compound, space group, functional, calculated smallest direct gap [eV]
Y2MgTe4, Fd-3m, HSE06, 1.30